Si(100)-(2×1)-H phase with all dimers doubly occupied as H–Si–Si–H, band of the wag of CH2 bonded to C and N (mixed with the umbrella of CH3 bonded to C; 3 modes per cell) at the reacting site after the step Si-H* + Hf(NEtMe)4 → Si-Hf(NEtMe)3* + HNEtMe, 1.2 nm² cell | r²SCAN+rVV10 (remark: not checked against measurements; the product may have lower forms) | IR intensity per cell from the dynamic dipole normal to the surface: 3.0 km/mol
α-cristobalite SiO2(101) with 4.9 single silanols per nm², band of the antisymmetric deformation of CH3 bonded to Si (6 modes per cell) at the reacting site before the step O-SiMe3* + WF6 → O-WF5* + SiMe3F (earlier: SiMe3(NMe2) binds at O-H and loses NMe2 as HNMe2), 1.6 nm² cell | PBEsol (remark: not checked against measurements) | IR intensity per cell from the dynamic dipole normal to the surface: 12 km/mol
β-Si3N4(0001) covered with NH2 (6.0 nm⁻²) and NH (6.0 nm⁻²), band of the wag of CH2 bonded to C and N (mixed with the umbrella of CH3 bonded to C; 2 modes per cell) at the reacting site before the step N-Hf(NH2)(NEtMe)2* + NH3 → N-Hf(NH2)2(NEtMe)* + HNEtMe (earlier: Hf(NEtMe)4 binds at N-H and loses NEtMe as HNEtMe, then NH3 replaces the grafted group's NEtMe with NH2, releasing HNEtMe), 1.5 nm² cell | rev-vdW-DF2 (remark: not checked against measurements) | IR intensity per cell from the dynamic dipole normal to the surface: 1.3 km/mol
(-111) facet of monoclinic HfO2 hydroxylated to 2.3 terminal and 2.3 bridging OH sites per nm², band of the symmetric C-F stretch of CF bonded to C and two F (mixed with the skeletal bend at C bonded to C and two O; C-C stretch of C bonded to C and two O; one mode per cell) at the reacting site after the step OH* + CF3COOH → O2CCF3* + H2O, 1.3 nm² cell | r²SCAN+rVV10 (remark: not checked against measurements; the product may have lower forms) | IR intensity per cell from the dynamic dipole normal to the surface: 16 km/mol
pristine Mo(110), band of the in-plane vibration of H bonded to three Mo (mixed with the up-and-down vibration of H bonded to three Mo; the higher in wavenumber of 2 such; one mode per cell) at the reacting site before the step C5H5* + H* → CpH (earlier: CpH dissociates at a bond to H), 1.1 nm² cell | PBEsol (remark: not checked against measurements) | IR intensity per cell from the dynamic dipole normal to the surface: 0.2 km/mol
a-InGaZnO4 surface at a coverage of 6.9 OH/nm², band of the bend of OH bonded to Ga and In (the 4th highest in wavenumber of 4 such; 2 modes per cell) at the reacting site after the step O-H* + WF6 → O-WF5* + HF, 1.2 nm² cell | rev-vdW-DF2 (remark: not checked against measurements; one small patch, and a learned potential made the glass; the product may have lower forms) | IR intensity per cell from the dynamic dipole normal to the surface: 8.7 km/mol
hydroxylated α-Al2O3(0001) (15.3 bridging OH/nm²), band of the bend of OH bonded to two Al (the 2nd highest in wavenumber of 3 such; one mode per cell) at the reacting site after the step O-H* + O-Hf(OH)3* → (O)2Hf(OH)2* + H2O (earlier: HfCl4 binds at O-H and loses Cl as HCl, then H2O replaces the grafted group's Cl with OH, releasing HCl (three times)), 1.4 nm² cell | r²SCAN+rVV10 (remark: not checked against measurements; the product may have lower forms) | IR intensity per cell from the dynamic dipole normal to the surface: 1.3 km/mol
pristine Ru(0001), band of the symmetric stretch of H bonded to B and Ru (the higher in wavenumber of 2 such; one mode per cell) at the reacting site after the step BH3 → BH2* + H*, 1.0 nm² cell | r²SCAN+rVV10 (remark: not checked against measurements; the product may have lower forms) | IR intensity per cell from the dynamic dipole normal to the surface: 0.0 km/mol